DFT results

[r²SCAN] N occupying the oxygen site in amorphous 3:1:1 In-Ga-Zn oxide, at an O site originally bonded to Zn at 2.07 Å, In at 2.12 Å, In at 2.16 Å, In at 2.22 Å (remark: a learned potential made the glass; not checked against measurements, and a related check on crystals missed; a single hole may be bound too weakly; one site in one model): (+1/0) defect level below the bottom of the conduction band = 0.52 eV, (0/-1) defect level below the bottom of the conduction band = 0.77 eV, (+1/0) defect level above the top of the valence band = 0.72 eV, (0/-1) defect level above the top of the valence band = 0.48 eV
[DD-PBE0] O interstitial in 2:3:1 (In:Ga:Zn) amorphous In-Ga-Zn oxide, at a site where it rests at charge 0 as a peroxide ion, with O bonded to Ga at 2.11 Å, In at 2.20 Å, In at 2.54 Å, and O bonded to Ga at 2.16 Å, In at 2.17 Å, In at 2.48 Å (remark: a learned potential made the glass; not checked against measurements, and a related check on crystals missed; a single hole may be bound too weakly; one site in one model; includes a lasting rearrangement of the glass; a lower form of another sort isn't counted): (0/-1) defect level below the bottom of the conduction band = 1.24 eV, (-1/-2) defect level below the bottom of the conduction band = 2.15 eV, (0/-1) defect level above the top of the valence band = 2.60 eV, (-1/-2) defect level above the top of the valence band = 1.70 eV
[HISS] low-density amorphous InGaZnO4 (mass density 4.75 g/cm³) containing an O_i defect, at a site where it rests at charge 0 as a peroxide ion, with O bonded to Ga at 1.84 Å, and O bonded to Zn at 1.90 Å, In at 2.18 Å (remark: a learned potential made the glass; not checked against measurements, and a related check on crystals missed; a single hole may be bound too weakly; one site in one model): (0/-1) defect level below the bottom of the conduction band = 0.76 eV, (-1/-2) defect level below the bottom of the conduction band = 1.61 eV, (0/-1) defect level above the top of the valence band = 2.69 eV, (-1/-2) defect level above the top of the valence band = 1.84 eV
[HSE] free-standing h-BN monolayer with an Sb adatom (remark: the conduction band edge is a weakly bound state; such values missed their lab check): (+1/0) defect level below the bottom of the conduction band = 5.16 eV, (0/-1) defect level below the bottom of the conduction band = 0.58 eV
[DD-PBE0] O interstitial in an amorphous In-Ga mixed oxide (In:Ga = 1:2 by moles of metal), at a site where it rests at charge 0 as a peroxide ion, with O bonded to Ga at 1.91 Å, Ga at 1.94 Å, and O bonded to Ga at 1.99 Å, Ga at 2.03 Å (remark: a learned potential made the glass; not checked against measurements, and a related check on crystals missed; one site in one model): (0/-2) defect level below the bottom of the conduction band = 1.44 eV, (0/-2) defect level above the top of the valence band = 2.56 eV
[DD-PBE0] interstitial O in amorphous Ga-Zn oxide (Ga:Zn = 1:5), at a site where it rests at charge 0 as a peroxide ion, with O bonded to Zn at 1.90 Å, Zn at 1.97 Å, and O bonded to Zn at 2.07 Å, Zn at 2.08 Å (remark: a learned potential made the glass; not checked against measurements, and a related check on crystals missed; one site in one model): (0/-2) defect level below the bottom of the conduction band = 1.58 eV, (0/-2) defect level above the top of the valence band = 1.96 eV
[HSE] V_O-2H complex in a-Ga2O3, mean over sites (remark: a learned potential made the glass; not checked against measurements; the RPA puts such levels lower in energy): (+2/0) defect level below the bottom of the conduction band = 0.21 eV, CTL (+2/0) depth from the CBM, including any downhill hop at each charge = 0.31 eV
[HSE06 (relaxed in HSE06)] N occupying the oxygen site in amorphous 1:2:1 In-Ga-Zn oxide, at an O site originally bonded to Zn at 1.99 Å, In at 2.16 Å, Ga at 2.18 Å, In at 2.23 Å (remark: a learned potential made the glass; not checked against measurements, and a related check on crystals missed; the RPA puts such levels lower in energy; one site in one model): (+1/-1) defect level below the bottom of the conduction band = 1.35 eV
[r²SCAN] interstitial O2 molecule in amorphous In-Ga-Zn oxide (In:Ga:Zn = 3:2:1), at a site beside a void where it rests at charge 0 as a triplet O2 molecule, with O bonded to In at 2.50 Å, and O bonded to no metal (remark: a learned potential made the glass; not checked against measurements, and a related check on crystals missed; one site in one model): (0/-2) defect level below the bottom of the conduction band = 0.58 eV, (0/-1) defect level below the bottom of the conduction band = 0.91 eV, (-1/-2) defect level below the bottom of the conduction band = 0.25 eV
[DD-PBE0] H interstitial in 2:1:2 (In:Ga:Zn) amorphous In-Ga-Zn oxide, 161-atom sample no. 1 (remark: a learned potential made the glass; not checked against measurements): conduction band minimum minus the (+1/-1) transition level from the lowest formation energy over sites in each charge state (only the hydride included for -1) = -0.72 eV, energy of the conduction band minimum relative to the (+1/-1) transition level, between each charge state's most favourable site = -0.38 eV
[HSE06 (relaxed in HSE06)] N on O's site in amorphous In-Zn oxide (In:Zn = 5:1), at an O site originally bonded to Zn at 1.97 Å, Zn at 2.01 Å, In at 2.16 Å, In at 2.18 Å (remark: a learned potential made the glass; not checked against measurements, and a related check on crystals missed; one site in one model): (+1/0) defect level below the bottom of the conduction band = 0.11 eV, (0/-1) defect level below the bottom of the conduction band = 0.57 eV, (+1/-1) defect level above the top of the valence band = 1.51 eV, (+1/0) defect level above the top of the valence band = 1.74 eV, (0/-1) defect level above the top of the valence band = 1.29 eV
[HISS] interstitial O in amorphous Ga-Zn oxide (Ga:Zn = 5:1), at a site where it rests at charge 0 as a peroxide ion, with O bonded to Ga at 1.93 Å, Ga at 1.95 Å, and O bonded to Ga at 2.02 Å, Ga at 2.04 Å (remark: a learned potential made the glass; not checked against measurements, and a related check on crystals missed; a single hole may be bound too weakly; one site in one model; includes a lasting rearrangement of the glass): (0/-1) defect level below the bottom of the conduction band = 1.99 eV, (-1/-2) defect level below the bottom of the conduction band = 2.51 eV, (0/-1) defect level above the top of the valence band = 2.26 eV, (-1/-2) defect level above the top of the valence band = 1.74 eV